ωB97X-D3(BJ) run on gaseous Hhfac⁻, doublet, anion of: hexafluoroacetylacetone (enol) finished: Hirshfeld spin on the CH unit = -0.05, Hirshfeld spin density on the oxygen bearing no hydrogen atoms = 0.23
ωB97X-D3(BJ) run on gaseous CF3CHO⁺, doublet, cation of: trifluoroacetaldehyde finished: Hirshfeld spin on the CH unit = 0.19, Hirshfeld N_α − N_β for the O atom = 0.41